First-principles data

crystal; symmetry; method; C13 [GPa]; C33 [GPa]; C44 [GPa]; unscreened plasma energy averaged over polarisation directions [eV]; basal-plane Drude plasma energy ħω_p [eV]; c-axis Drude plasma frequency [eV]
tetragonal VTa₂Mo; #123; DFT-PBEsol; 164.7; 331.7; 31.95; 7.610; 7.580; 7.670